1. InGaZnO4 in P2/m, vacancy of O next to a vacancy of Zn, Ga and Zn ordered in rows, charge +1, spin 1/2, on the O site with 2 Ga and 2 Zn at a mean 1.99 Å, about C1 symmetry, nucleus: Ga with 4 O at 1.84 to 1.96 Å, 3.84 Å from the atom with the most spin: DD-PBE0 on HSE06 geometries (remark: the isotropic part lacks core polarization) A_iso(⁶⁹Ga) -8.82 MHz, ⁶⁹Ga anisotropic hyperfine parameter b (A∥ = a + 2b) 0.23 MHz
2. β-Ga2O3, Ga monovacancy, charge +2, spin 3/2, on the Ga site with 4 O at a mean 1.84 Å, about C1 symmetry, nucleus: Ga with 4 O at 1.83 to 1.87 Å, 6.17 Å from the atom with the most spin, mean of 2 alike: DD-PBE0 on HSE06 geometries (remark: a lower, rearranged state exists; the state is in doubt; the ground state is unsure; the isotropic part lacks core polarization) A_iso(⁶⁹Ga) -15.9 MHz, ⁶⁹Ga anisotropic hyperfine parameter b (A∥ = a + 2b) 0.34 MHz
3. wurtzite GaN in P63mc, vacancy of Ga next to interstitial H, charge +1, spin 3/2, about Cs symmetry, nucleus: Ga with 4 N at 1.93 to 1.95 Å, 1.94 Å from the atom with the most spin, mean of 2 alike: r²SCAN on HSE06 geometries (remark: a state with opposed spins is lower; the ground state is unsure; the isotropic part lacks core polarization; in a test radical the isotropic part was over 25% off the all-electron value) A_iso(⁶⁹Ga) -35.0 MHz, ⁶⁹Ga anisotropic hyperfine parameter b (A∥ = a + 2b) -0.30 MHz
4. zinc-blende GaP in F-43m, vacancy of P, charge 0, spin 1/2, about Cs symmetry, nucleus: Ga with 3 P at 2.39 to 2.49 Å, 3.59 Å from the atom with the most spin: r²SCAN on HSE06 geometries (remark: this charge is never the stable one; rough, as it's sensitive to the k-mesh; the isotropic part lacks core polarization; in a test radical the isotropic part was over 25% off the all-electron value) A_iso(⁶⁹Ga) 282 MHz, ⁶⁹Ga anisotropic hyperfine parameter b (A∥ = a + 2b) 14.7 MHz
5. ZB GaAs, interstitial C, charge +1, spin 1/2, about C2v symmetry, nucleus: Ga with 4 As at 2.43 to 2.46 Å, 3.47 Å from the atom with the most spin, mean of 4 alike: r²SCAN on HSE06 geometries (remark: the isotropic part lacks core polarization; in a test radical the isotropic part was over 25% off the all-electron value) A_iso(⁶⁹Ga) 120 MHz, ⁶⁹Ga anisotropic hyperfine parameter b (A∥ = a + 2b) 9.50 MHz